| Formula | Case | Method | Remark | Result |
|---|---|---|---|---|
| ZnO(10-10) (wurtzite, P6_3mc, bare surface) | ligand transfer O* + PF5 → O-PF4* + F*, which hands F to a top Zn atom (originally bonded to 3 O), 1.34 nm² cell | ωB97M-V//r2SCAN+rVV10 | not checked against measurements | adsorption energy before reaction (negative if bound) -2.14 eV; reaction energy (from the separated reactants to the product) -2.04 eV |
| an O vacancy with added N near the interface of Al2O3 on cation-terminated In0.5Ga0.5As(001) | 0.1 Å into the In0.5Ga0.5As from interface 1, the upper cation-terminated (001) face of In0.5Ga0.5As against Al2O3 | HSE06 | one site in one model; includes a wider rearrangement of the stack; not checked against measurements | binding energy (positive if bound) relative to a free N atom (charge +1 before and after) 4.58 eV; binding energy (positive if bound) relative to a free N atom (charge 0 before and after) 3.66 eV; binding energy (positive if bound) relative to a free N atom (charge -1 before and after) 6.23 eV; binding energy (positive if bound) relative to a free N atom (Fermi level at the VBM of In0.5Ga0.5As) 4.25 eV; binding energy (positive if bound) relative to a free N atom (Fermi level at mid-gap of In0.5Ga0.5As) 3.99 eV; binding energy (positive if bound) relative to a free N atom (Fermi level at the CBM of In0.5Ga0.5As) 3.92 eV |
| shorted FeCAP made of (001)-oriented Pca21 Hf0.5Zr0.5O2 and Mo(110) electrodes | 8 cation planes thick, ordered alloy, bcc Mo strained to fit the film, abrupt single-domain model, polarization counted from cubic fluorite, with 1 O added for each outermost cation at its top interface, polarized away from the top interface | PBEsol on r2SCAN+rVV10 geometries | not checked against measurements | out-of-plane electric field in the film (negative if it opposes the polarization) -1.9 MV/cm |
| H3PO4-assisted Si-Ge hydrolysis step in aqueous etching of SiGe (modeled by the Si(OH)3-GeH3 cluster) | 3 further explicit waters, etchant at 1 mol/L, associative path | LC-ωPBE-D3(BJ)/SMD//B3LYP-D4 | this method missed its lab check; the change with temperature is unreliable; ωB97M-V's barriers for Ge and SiGe are far above those from measured etch rates | log10 of the Eyring rate per bond in s⁻¹ (80 °C, 1 mol/L of etchant) -4.0; log10 of the Eyring rate per bond in s⁻¹ (160 °C, 1 mol/L of etchant) -2.9 |